Computed values

cubic HfO2 (110) deposited on fcc Ni (110) by r2SCAN+rVV10 (remark: this method missed its lab check) → static permittivity of the film's bulk crystal along the normal 31.9, electronic permittivity of the film's bulk crystal along the normal 4.93
a-Si0.5Zn0.5O0.91N0.39 on a Si substrate by r2SCAN (remark: a learned potential made the glass; this method failed its lab check) → insulator density 3.572 g/cm³, insulator's optical permittivity 3.122
P21/c Ag2SiS3(001) on P42/mnm MgF2(100) by r2SCAN+rVV10 with HSE06 band edges → valence offset (film less substrate) 5.39 eV, conduction offset (film less substrate) -1.73 eV
tetragonal Pd4S (100)/tetragonal LaCuOSe (101) by r2SCAN+rVV10 with HSE06 band edges (remark: this method failed a lab check: a barrier's change between two metals on one substrate) → electron barrier 1.79 eV, hole barrier 0.83 eV
a-Y0.6Dy0.4O1.29N0.14 on a GaN substrate by r2SCAN with hybrid band edges (remark: a learned potential made the glass; this method failed a lab check: barrier for electrons; 4f levels left out) → electron barrier 1.213 eV
tetragonal Ga2AsP (001) [zincblende (100)]/cubic GaP (100) interface, coincidence cell 2 by r2SCAN+rVV10 with dielectric-dependent hybrid r2SCAN band edges (remark: not checked against measurements) → valence offset (film less substrate) 0.32 eV, conduction offset (film less substrate) -0.14 eV
Li/diamond (111) interface by r2SCAN → interface energy 1.82 J/m²
cubic BaF2 (111) deposited on hexagonal WC (10-11) by r2SCAN+rVV10 (remark: an idealized interface; this method failed its lab check) → inverse interface capacitance with relaxed ions -0.6 m²/F, added equivalent oxide thickness with relaxed ions -0.2 Å
Mg0.0625Cd0.0625Zn0.875O/ZnO heterostructure on GaN(10−10) by HSE06 with spin–orbit coupling → electron barrier from the first layer into the second 0.077 eV, calculated first layer's gap 2.430 eV, calculated second layer's gap 2.475 eV
P42/n Ag4SiO4(110) on R3m InGaZnO4(11-20) by r2SCAN+rVV10 → work of separation 1.38 J/m², shortest distance across 1.92 Å, interface dipole -0.84 eV
mullite-type Bi2Al4O9 (010) deposited on tetragonal InGaSb2 (100) [zincblende (110)] by r2SCAN+rVV10 → work of separation 0.25 J/m², shortest distance across 2.23 Å, interface dipole -0.85 eV
NiTi/a-HfSiO4 by r2SCAN with HSE06 band edges (remark: a learned potential made the glass; doubtful) → hole barrier 4.821 eV
full-Heusler Co2FeAl (111) deposited on cubic K2SnCl6 (111) by r2SCAN+rVV10 (remark: this method failed a lab check: work of separation) → work of separation 1.58 J/m²
face-centered cubic Pd (100)/orthorhombic SrGd2O4 (001) by r2SCAN+rVV10 with HSE06 band edges (remark: this method failed a lab check: a barrier's change between two metals on one substrate; 4f levels left out) → electron barrier 2.68 eV, hole barrier 2.41 eV
I-42d SiO2(001) on P42/mnm SnO2(100) by r2SCAN+rVV10 → work of separation 1.33 J/m², shortest distance across 1.67 Å, interface dipole -0.05 eV
crystalline HfAlN2/a-ZrO2, with 7 O/nm² at the interface by r2SCAN (remark: a learned potential made the glass; this method failed its lab check) → effective work function 5.367 eV